According to HSE06 on r²SCAN geometries, an H atom (neighbours Ga at 1.61 Å (which has 3 O), Zn at 1.78 Å (3 O); nearest O at 2.45 and 2.56 Å; H at 2.23 Å) at an O vacancy holding two H (charge 0; as two H on metals; the missing O was bonded to 2 Ga and 1 Zn; nearest metals Zn at 1.7 Å, Ga at 1.9 Å, Ga at 2.1 Å, Ga at 3.1 Å and Zn at 3.3 Å) in amorphous In-Ga-Zn oxide (In:Ga:Zn = 1:2:1) (remark: such values missed their lab check, which had only other elements; a learned potential made the glass) has a NQCC C_Q for ²H of 0.081 MHz and an EFG asymmetry parameter η of 0.24.
According to DFT (PBEsol), Si diffusion along the [12̄10] symmetric tilt boundary with a (101̄3) boundary plane in hcp Ru (remark: the same calculation in r2SCAN missed its lab check) has an E_m of the substitutional Si–Ru vacancy pair along [12̄10] of 1.32 eV, an E_m of the substitutional Si–Ru vacancy pair along [303̄2̄] of 2.83 eV, a migration energy of the Si interstitial or interstitialcy along [12̄10] of 2.90 eV and a migration energy of the Si interstitial or interstitialcy along [303̄2̄] of 4.08 eV.
According to PBE0-D3(BJ)//ωB97X-D3(BJ), the gas-phase oxygen transfer NbHCp2 + N2O → NbH(O)Cp2 + N2 (remark: the same calculation in ωB97M-V missed its lab check on activation energies; a far lower saddle may exist) has an enthalpy of activation at 298 K (triplet pathway, from separated reactants) of -21.8 kJ mol⁻¹.
According to RPBE//r²SCAN+rVV10, the removal of one surface atom as SiF4(g) on (101) surface of α-cristobalite SiO₂ at an initial F coverage of 4.9 nm⁻², after substitution of 2 F for each of 1.8 O atoms per nm² (1.63 nm² surface cell) (remark: not checked against measurements; an upper bound) has a lowest-energy removal cost among the sites examined, any ligands taken off the surface of 1.31 eV.